Q: What does r2SCAN meta-GGA give for neutral V_Se (site 2 of 3) in Mg2Se3Te3Zn4 (space group Cm) (36-atom supercell, referenced to the pure elements)?
A: The defect formation energy is 3.91 eV.

Q: What does PET-OMat-S (machine-learned potential) give for neutral V_Mo (next to 6 N) in C2Mo3N2Ti (space group P-6m2) (32-atom supercell, referenced to the pure elements)?
A: The defect formation energy is 2.56 eV.

Q: What does PET-OMAD-S (machine-learned potential) give for neutral V_Pd (site 1 of 2) in Mg-Pt-Pd compound MgPtPd4 (space group Cmmm) (36-atom supercell, referenced to the pure elements)?
A: The defect formation energy is 1.54 eV.

Q: What does DFT-LDA give for a neutral As vacancy (next to 4 Al) in InAl5N4As2 (space group R3) (48-atom cell, from the pure elements) (remark: doubtful: it includes the strain energy of another functional's geometry)?
A: The defect formation energy is 2.83 eV.

Q: What does BEEF-vdW give for a neutral N vacancy (next to 1 Al, 1 In and 4 Mg) in Mg3InAlN4 (space group Cc) (36-atom cell, from the pure elements) (remark: doubtful: it includes the strain energy of another functional's geometry)?
A: The defect formation energy is 2.15 eV.

Task: estimate the r²SCAN-L result for neutral V_Ni in Al2Cu2Hf2NiRh (space group P-4m2) (32-atom supercell, referenced to the pure elements) (remark: doubtful: it includes the strain energy of another functional's geometry).
Answer: defect formation energy 1.66 eV

Task: estimate the DFT-LDA result for neutral Ir_Ag (site 2 of 3) in Sc-Ir-Ag compound Sc6IrAg5 (space group C2/m) (36-atom supercell, referenced to the pure elements) (remark: doubtful: it includes the strain energy of another functional's geometry).
Answer: defect formation energy -1.24 eV

Q: What does r2SCAN meta-GGA give for neutral V_P (site 6 of 8) in InGa2Al5P8 (indium gallium aluminum phosphide) (space group Pm) (32-atom supercell, referenced to the pure elements)?
A: The defect formation energy is 4.68 eV.

Q: What does HSE06 hybrid DFT give for neutral V_Zn (site 1 of 3) in Mg-Au-Zn compound MgAu6Zn5 (space group C2/m) (24-atom supercell, referenced to the pure elements) (remark: doubtful: it includes the strain energy of another functional's geometry)?
A: The defect formation energy is 0.73 eV.

Task: estimate the MACE-MPA-0 (machine-learned potential) result for neutral V_Zn (site 1 of 2) in Cd2Hg3Zn2Te7 (cadmium mercury zinc telluride) (space group Cm) (42-atom supercell, referenced to the pure elements).
Answer: defect formation energy 1.46 eV

Task: estimate the r²SCAN+SOC result for neutral V_Al (next to 6 Al, 4 Ti and 2 Zr) in Zr-Ti-Al compound ZrTi2Al5 (space group C2/m) (32-atom supercell, referenced to the pure elements) (remark: doubtful: it includes the strain energy of another functional's geometry).
Answer: defect formation energy 2.72 eV

Q: What does DFT (PBEsol) give for a neutral B interstitial in La8Si5As (space group I-4) (28-atom cell, from the pure elements)?
A: The defect formation energy is 0.59 eV.

Task: estimate the HSE06 hybrid DFT result for a neutral Ba vacancy in Ba4Sr5Ir (space group I4/mmm) (30-atom cell, from the pure elements) (remark: doubtful: it includes the strain energy of another functional's geometry).
Answer: defect formation energy 0.99 eV

Task: estimate the r²SCAN+rVV10 result for a neutral Co-on-Ga antisite (12-fold site) in Zr3Co2Ga4 (space group P-6) (27-atom cell, from the pure elements) (remark: doubtful: it includes the strain energy of another functional's geometry).
Answer: defect formation energy 1.14 eV

Task: estimate the r²SCAN+rVV10 result for neutral V_O (site 1 of 2) in hollandite Cr4KO8 (26-atom supercell, referenced to the pure elements) (remark: doubtful: it includes the strain energy of another functional's geometry).
Answer: defect formation energy 4.00 eV

Task: estimate the r2SCAN meta-GGA result for neutral v_V in VCrMnSi (vanadium chromium manganese silicide) (space group F-43m) (32-atom supercell, referenced to the pure elements) (remark: doubtful).
Answer: defect formation energy 1.68 eV

Q: What does MACE-MPA-0 (machine-learned potential) give for neutral Ni_Al (site 3 of 3) in Ni-Au-Al compound Ni4AuAl3 (space group P4/mmm) (32-atom supercell, referenced to the pure elements)?
A: The defect formation energy is 1.34 eV.

Q: What does r²SCAN+D3(BJ)-ATM give for neutral V_In in InGaF6 (indium gallium fluoride) (space group P-31c) (48-atom supercell, referenced to the pure elements) (remark: doubtful: it includes the strain energy of another functional's geometry)?
A: The defect formation energy is 14.48 eV.

Q: What does r2SCAN meta-GGA give for neutral V_Al (site 1 of 4) in InAl2P3 (indium aluminum phosphide) (space group P3m1) (48-atom supercell, referenced to the pure elements)?
A: The defect formation energy is 5.05 eV.

Task: estimate the MS-PBEl result for neutral Mg_Si (site 1 of 2) in Mg2Si (magnesium silicide) (space group P-62m) (54-atom supercell, Mg-rich conditions) (remark: doubtful: it includes the strain energy of another functional's geometry).
Answer: defect formation energy 1.93 eV

Q: What does HSE06 hybrid DFT give for neutral V_Hf (next to 6 Hf, 3 Nb and 3 Ti) in Hf2Ti3Nb3C4 (hafnium titanium niobium carbide) (space group P3m1) (48-atom supercell, referenced to the pure elements) (remark: doubtful: it includes the strain energy of another functional's geometry)?
A: The defect formation energy is 2.52 eV.

Task: estimate the r2SCAN meta-GGA result for neutral Nb_Pd (site 4 of 4) in Nb-Mn-Pd compound Nb2MnPd9 (space group P4/mmm) (24-atom supercell, referenced to the pure elements).
Answer: defect formation energy 1.21 eV

Task: estimate the DFT (PBEsol) result for neutral Ge_Ir (4-fold site) in La2AgIr3Ge4 (lanthanum silver iridium germanide) (space group C222) (30-atom supercell, referenced to the pure elements).
Answer: defect formation energy -0.08 eV

Q: What does DFT (PBEsol) give for neutral Ir_Ru in Mg-Ta-Ru-Ir compound MgTaRuIr (space group F-43m) (32-atom supercell, referenced to the pure elements) (remark: doubtful: it includes the strain energy of another functional's geometry)?
A: The defect formation energy is -0.07 eV.